BeZn3S4 (P-4m2)
functional: r²SCAN
computed energy gap: 3.23 eV

Ag2ZnGeS3Te (No. 8), at the lattice parameters of Ag2ZnSnS3Te
functional: r²SCAN+rVV10
computed energy gap: 0.31 eV